SiO2(101) surface (α-cristobalite) bearing 4.9 OH/nm² as single silanols, reaction O-SbCl2* + Se(SiMe3)2 → O-SbCl(Se(SiMe3))* + SiMe3Cl (ligand swap with a co-reactant; following O-H* + SbCl3 → O-SbCl2* + HCl; the grafted Sb is bonded to one O of the surface), A = 1.63 nm² per surface cell by HSE06-D3(BJ)//r2SCAN+rVV10 (remark: not checked against measurements; a higher saddle may lie on the way) => ΔE‡ (from the adsorbed state) 1.21 eV, transition-state energy relative to the separated reactants 0.00 eV, reverse barrier height with respect to the products in their adsorbed state 1.02 eV, energetic span of the reaction path, desorption included (largest rise from any state to a later one) 1.21 eV
Ge(111):H (1 H per top Ge), etch step (*Ge)GeH2F + H2O(g) → *GeH + GeH2F(OH)(g) (H2O breaking the last Ge-Ge back bond), simulation cell of 1.25 nm² by HSE06-D3(BJ)//r2SCAN+rVV10 with a CCSD(T) cluster correction (remark: r2SCAN+rVV10 missed its lab check on barriers) => barrier height ΔE‡ above the adsorbed pre-reaction complex 1.75 eV, transition-state energy relative to the separated reactants 1.48 eV, energy barrier for the back reaction from the adsorbed product complex 1.40 eV, overall reaction barrier, taken as the greatest climb from any state to a later one on the energy profile including desorption 1.75 eV
hydrogenated amorphous carbon (a-C:H) with 36% H (modelled as C96H54), reaction C-C + HBr → C-Br + H-C of one molecule with one C-C bond, at one 1.58 Å bond picked for a low transition state, with the attacked C bonded to 4 C, and the leaving C to 1 H and 2 C at angles of 110° and 125° to the bond by PBE0-D3(BJ) on r2SCAN+rVV10 geometries (remark: barely checked against measurements; the glass is a bond-switching model; probably about 0.2 eV too low, to judge by coupled cluster on molecules; the molecule is no longer intact at the start; a higher saddle may lie on the way) => activation energy relative to the molecule's lowest-energy state next to the bond 1.81 eV
otherwise H-covered 2×1 surface of 3C-SiC(001), reaction AlCl3(g) → AlCl2* + Cl* (dissociative adsorption) at the two atoms of one dimer (bare Si and bare Si), A = 1.52 nm² per surface cell by RPBE//r2SCAN+rVV10 (remark: r2SCAN+rVV10 missed its lab check on barriers; a higher saddle may lie on the way; the saddle covers only a later part of the step) => ΔE‡ (from the start of the path) 0.01 eV, transition-state energy relative to the separated reactants -1.69 eV
clean (001) surface of germanium with 2×1 periodicity, reaction SbH3(g) → SbH2* + H* (dissociative adsorption; SbH2 goes to the Ge atom and H to the Sn atom) at the two atoms of one dimer (bare Ge and bare Sn), A = 2.56 nm² per surface cell by RPBE//r2SCAN+rVV10 (remark: r2SCAN+rVV10 missed its lab check on barriers; a barrierless path may exist; a lower path may exist) => ΔE‡ (from the adsorbed state) 0.74 eV, transition-state energy relative to the separated reactants 0.54 eV, reverse reaction barrier 1.34 eV
Si(100)-(2×1), with one H on each dimer atom, etch step (*Si)2(*SiH)Si• + CH3Cl(g) → (*Si)2(*SiH)SiCl + CH3(g) (the dangling bond taking Cl from CH3Cl), 1.18 nm² cell by HSE06-D3(BJ)//r2SCAN+rVV10 with a ωB97M-V cluster correction (remark: r2SCAN+rVV10 missed its lab check on barriers; semilocal DFT tends to lower or remove radicals' barriers) => barrier height ΔE‡ above the adsorbed pre-reaction complex 0.61 eV, transition-state energy relative to the separated reactants 0.35 eV, energy barrier for the back reaction from the adsorbed product complex 0.97 eV, overall reaction barrier, taken as the greatest climb from any state to a later one on the energy profile including desorption 0.61 eV
otherwise clean GaN(10-10) with one Al atom in the nearest like top site that isn't bonded to the site, reaction NH3(g) + CH3* → NH2* + CH4(g) (exchange with a surface group; the molecule's H atom bonds to the surface group's C atom, and the rest of the molecule stays on the surface) at a surface Ga atom, adjacent N-H group, surface supercell of 1.32 nm² by r2SCAN+rVV10 (remark: not checked against measurements) => ΔE‡ (from the adsorbed state) 1.55 eV, transition-state energy relative to the separated reactants -0.49 eV, reverse barrier height with respect to the products in their adsorbed state 0.22 eV
β-Ga2O3(010), hydroxylated, terminal OH 5.8 nm⁻², bridging OH 5.8 nm⁻², reaction O-Sn(OMe)3* + H2O → O-Sn(OH)(OMe)2* + MeOH (co-reactant's ligand exchange; following O-H* + Sn(OMe)4 → O-Sn(OMe)3* + MeOH; the grafted Sn is bonded to two O and one OH of the surface), A = 1.37 nm² per surface cell by rev-vdW-DF2//r2SCAN+rVV10 (remark: r2SCAN+rVV10 missed its lab check on barriers) => ΔE‡ (from the adsorbed state) 0.99 eV, transition-state energy relative to the separated reactants 0.35 eV, reverse barrier height with respect to the products in their adsorbed state 0.71 eV
hydroxylated α-Al2O3(0001), with 15.3 bridging OH per nm², reaction O-H* + (O)2ZrCl2* → (O)3ZrCl* + HCl (later ligand exchange; following O-H* + ZrCl4 → O-ZrCl3* + HCl and then O-H* + O-ZrCl3* → (O)2ZrCl2* + HCl; the grafted Zr is bonded to two O and one OH of the surface), 1.37 nm² cell by rev-vdW-DF2//r2SCAN+rVV10 (remark: r2SCAN+rVV10 missed its lab check on barriers; a higher saddle may lie on the way; other bonds change too; the products lie above the transition state; the saddle covers only part of the step) => forward activation energy 1.12 eV, energetic span of the reaction path, desorption included (largest rise from any state to a later one) 1.42 eV
a-Al3O3N, reaction Al-N + NH3 → Al-NH2 + H-N of one molecule with one Al-N bond, at a representative 1.91 Å Al–N bond, with the attacked Al coordinated by 1 O and 3 N, and the leaving N by 4 Al at 87°, 113° and 114° to that bond by r2SCAN+rVV10 (remark: barely checked against measurements; a learned potential made the glass; other bonds change too; probably about 0.2 eV too low, to judge by coupled cluster on molecules; the search is unsure in glasses with a metal; includes the molecule's move from another atom, where it may react more easily; the attacked bond doesn't fully break) => activation energy relative to the molecule's lowest-energy state next to the bond 1.48 eV
bare GaAs(111)B surface in its (2×2) phase, reaction Ga(C2H5)3(g) → Ga(C2H5)2* + C2H5* (dissociative adsorption) at two atoms of one trimer (bare As and bare As), A = 1.66 nm² per surface cell by RPBE//r2SCAN+rVV10 (remark: r2SCAN+rVV10 missed its lab check on barriers) => ΔE‡ (from the adsorbed state) 1.15 eV, transition-state energy relative to the separated reactants 1.53 eV, overall activation energy, largest rise from any state to a later one 1.53 eV
β-Si3N4(0001) slab with 6.0 NH2 and 6.0 NH surface sites per nm², reaction N-H* + Al2Me6 → N-Al2Me5* + CH4 (first ligand exchange), in-plane supercell area of 1.50 nm² by RPBE//r2SCAN+rVV10 (remark: r2SCAN+rVV10 missed its lab check on barriers; a lower path may exist) => intrinsic activation energy (adsorbed state to transition state) 1.25 eV, transition-state energy relative to the separated reactants 1.26 eV, back-reaction barrier from the surface-bound products 1.34 eV